Computed values

formula  case  method  remark  result
H-terminated Si(001)-(2×1) with one subsurface Ge atom directly below the reaction site  reaction Si3H8(g) + H* → SiH3* + Si2H6(g) (exchange with a surface group; the molecule's Si atom gives one of its own H atoms to the leaving group, and takes the surface's) at a surface Si atom, slab model with a 2.36 nm² lateral cell  transition-state theory on ωB97M-V//r2SCAN+rVV10 with a CCSD(T) cluster correction  not checked against measurements; a higher saddle may lie on the way; a lower path may exist  log10 of the gas-surface reaction rate in s⁻¹ per free site at a reactant gas pressure of 1 Torr and 400 °C -10.2; log10 of the gas-surface reaction rate in s⁻¹ per free site at a reactant gas pressure of 1 Torr and 600 °C -7.5; log10 of the gas-surface reaction rate in s⁻¹ per free site at a reactant gas pressure of 1 Torr and 800 °C -5.8; log10 of the gas-surface reaction rate in s⁻¹ per free site at a reactant gas pressure of 1 Torr and 1000 °C -4.6; log k (base 10, s⁻¹) referenced to the adsorbed state, T = 400 °C -2.4; log k (base 10, s⁻¹) referenced to the adsorbed state, T = 600 °C 1.0
monoclinic ZrO<sub>2</sub>(-111) ALD starting surface with 4.5 bridging hydroxyls (OH) per nm²  reaction O-Zr(C5H5)(NMe2)2* + O3 → O-Zr(NMe2)2(C5H5O3)* (oxidant's insertion; following O-H* + ZrCp(NMe2)3 → O-Zr(C5H5)(NMe2)2* + HNMe2; the grafted Zr is bonded to two O of the surface), slab model with a 1.33 nm² lateral cell  transition-state theory on r2SCAN+rVV10  not checked against measurements; a higher saddle may lie on the way; one determinant describes ozone poorly  log10 of the gas-surface reaction rate in s⁻¹ per free site at a reactant gas pressure of 1 Torr and 400 °C 1.5
H-covered Ge(110)  reaction SiHCl3(g) + H* → SiHCl2* + HCl(g) (exchange with a surface group; the two bonds swap partners) at a surface Ge atom, 1.36 nm² cell  transition-state theory on ωB97M-V//r2SCAN+rVV10 with a CCSD(T) cluster correction  not checked against measurements  log10 of the gas-surface reaction rate in s⁻¹ per free site at a reactant gas pressure of 1 Torr and 300 °C -17.9; log10 of the gas-surface reaction rate in s⁻¹ per free site at a reactant gas pressure of 1 Torr and 400 °C -14.9; log10 of the gas-surface reaction rate in s⁻¹ per free site at a reactant gas pressure of 1 Torr and 500 °C -12.7; log k (base 10, s⁻¹) referenced to the adsorbed state, T = 300 °C -9.2; log k (base 10, s⁻¹) referenced to the adsorbed state, T = 400 °C -6.0; log k (base 10, s⁻¹) referenced to the adsorbed state, T = 500 °C -3.5
Si(100) (2×1) dimer surface, one NH<sub>2</sub> and one H per dimer, NH<sub>2</sub> on the same-side atom of successive dimers  reaction N-H* + MoO2Cl2 → N-MoO2Cl* + HCl (first ligand exchange), slab model with a 1.18 nm² lateral cell  transition-state theory on rev-vdW-DF2//r2SCAN+rVV10  r2SCAN+rVV10 missed its lab check on barriers; the products lie above the transition state  log10 of the gas-surface reaction rate in s⁻¹ per free site at a reactant gas pressure of 1 Torr and 300 °C 4.4; log10 of the gas-surface reaction rate in s⁻¹ per free site at a reactant gas pressure of 1 Torr and 400 °C 3.6; log k (base 10, s⁻¹) referenced to the adsorbed state, T = 100 °C 7.5; log k (base 10, s⁻¹) referenced to the adsorbed state, T = 200 °C 8.5; log k (base 10, s⁻¹) referenced to the adsorbed state, T = 300 °C 9.1; log k (base 10, s⁻¹) referenced to the adsorbed state, T = 400 °C 9.6